{"compound": "BaSrTi2O6", "space_group": "P4/mmm, no. 123", "system": "-2.4% uniaxial strain along [110]", "observed": "Ba0.5Sr0.5TiO3 (alloy, Pm-3m): optical gap = 3.2 eV (film, spin-coated at 8000 rpm on Si, annealed at 850 C, Tauc plot from reflectance)", "method": "PBEsol", "calculated E_gap [eV]": 1.73}